formula	space group	system	theory	remark	result
hafnium oxide (HfO2)	#29	interstitial calcium (Ca_i) diffusion, polar orthorhombic, doubly positive	hybrid DFT (HSE06)	r2SCAN's barrier changed by +0.47 eV from the smaller supercell to the larger, so it may not be converged in the cell's size	migration energy along [0 0 1] 2.17 eV
carbon (C)	-	interstitial argon (Ar_i) diffusion, diamond-cubic, net charge 0	hybrid DFT (HSE06)	At the highest saddle the closed shell isn't the lowest electronic state; r2SCAN's value in the smaller cell, where this and the later corrections are taken, differs from the larger cell's by 0.23 eV	energy barrier for migration in three dimensions 3.02 eV
GeO2	P42/mnm	Y migration by the vacancy mechanism, rutile, on Ge's site, paired with a vacancy of Ge, charge -5	hybrid DFT (HSE06)	The guest and the vacancy have formal charges of one sign, so they may repel, and be kept together only by the definition	barrier to migration along the (1 1 0) plane 2.63 eV; max. ETS over solute jumps 2.38 eV
sodium iodide (NaI)	-	sodium vacancy (V_Na) diffusion, rock-salt, singly negative	CCSD(T) embedded in RPA+	-	E_mig for a single NN jump of 4.57 Å 0.53 eV